crystal, space group, functional, static permittivity, expt.
AlSb2S4Cl, "C2/m, #12", r2SCAN+rVV10, 34.4, -
Y3NaSiS7, "P63, #173", r2SCAN+rVV10, 15.2, -
BeNaF3, "Cc, #9", r2SCAN+rVV10, 4.6, -
GaBr2O6Cl, "P21/m, #11", r2SCAN, 4.4, -
cubic Na3SbSe4, "I-43m, #217", r2SCAN, 14.6, -
paraelectric SbSI, "Pnma, #62", r2SCAN+rVV10, 120.2, "SbSI (phase not stated): static permittivity 2000 (273 K, at 100 kHz)"
Sn2KSbTe4, "R-3m, #166", r2SCAN+rVV10, 116.4, -
CsV3O6(SeO3)(TeO3), P63, r2SCAN, 12.3, -
Pd2KS3, "R-3m, #166", r2SCAN, 12.3, -
Cd2As3I, "C2/c, #15", r2SCAN+rVV10, 17.2, -
monoclinic Bi2O3, -, r2SCAN, 31.9, "static permittivity 18.2 (298 K, at 2 MHz)"
Ga2S3, "C2, #5", r2SCAN+rVV10, 9.9, "Ga2S3 (γ, F-43m): static permittivity 7.5 (298 K, infrared reflectivity)"
ScKTe2, "R-3m, #166", PBEsol, 16.3, -
zinc-blende MgSe, F-43m, r2SCAN+rVV10, 6.6, -
BiTeBr, "P3m1, #156", r2SCAN+D4, 24.5, -
Ca3Bi2Ti3O12, Ia-3d, r2SCAN, 20.0, -
WLu6O12, "R-3, #148", r2SCAN, 23.8, -
BaN6, "P21/m, #11", HSE06, 7.6, static permittivity 7.7
MgF2, Pbcn, r2SCAN, 5.4, MgF2 (phase not stated): static permittivity 5.5 (at radar frequencies)
MgGeTe2, "R-3m, #166", r2SCAN+rVV10, 185.7, -
ScOBr, "Pmmn, #59", r2SCAN, 8.6, -
defect chalcopyrite Ga2HgSe4, -, r2SCAN+rVV10, 12.3, -
NbTi2O2N3, "C2/m, #12", r2SCAN, 44.4, -
LuRb2CsF6, "P21/c, #14", r2SCAN, 9.1, -